CsKCuBrCl6 in #119 / HSE06 / calculated band gap 1.54 eV
Ca2Pt4NiGe3 in P-4m2, neutral Ca vacancy, 30-atom cell / r2SCAN / density of states within about 0.4 eV of the Fermi level 0.617 states/eV per atom
PdNi6 in #139, Cd(Pd), on 1 of 5 sublattice sites / PBEsol / density of states within about 0.4 eV of the Fermi level 1.486 states/eV per atom / spin polarisation near the Fermi level -62.26 % / net spin moment of the cell 19.18 μB / largest spin moment on one atom 0.670 μB
MgCuAgTiS4 in I-4 / PBEsol / bulk modulus 73 GPa
TaMo in #12 / MS0 (remark: doubtful: it includes the strain energy of another functional's geometry) / formation energy -0.16 eV per atom
alpha-NbPd3, Zn(Nb), on 1 of 9 sublattice sites / PBEsol / substitution energy 0.50 eV
Pt2S3Se, P(S) (site 3 of 3) in a sheet, on 1 of 18 sublattice sites / r2SCAN (remark: doubtful) / work function 5.98 eV
SrVCoP2 in I-4m2 / vdW-DF-cx (remark: doubtful: it includes the strain energy of another functional's geometry) / formation energy -0.87 eV per atom